Crystal & System & Method & Remark & Result \\
\hline
clean Si(111)-2×2 with adatoms & reaction BCl3(g) → BCl2* + Cl* (dissociative adsorption; BCl2 goes to the Si rest atom and Cl to the Si adatom) at an adatom and the nearest rest atom (bare Si and bare Si), 1.54 nm² cell & r²SCAN+rVV10 & this method missed its lab check on barriers & energy barrier relative to the adsorbed reactants 0.22 eV; transition-state energy relative to the separated reactants -1.17 eV; activation barrier for the reverse reaction 0.95 eV \\
Co(0001) (clean surface) & reaction HfCp(NMe2)3 → C11H22HfN3* + H* (by C-H scission; HfCp(NMe2)3 = (cyclopentadienyl)tris(dimethylamido)hafnium), lateral cell area: 0.84 nm² & rev-vdW-DF2//r²SCAN+rVV10 & r2SCAN+rVV10 missed its lab check on barriers; crowded by its periodic images & activation energy from the adsorbed state 0.65 eV; transition-state energy relative to the separated reactants -0.87 eV \\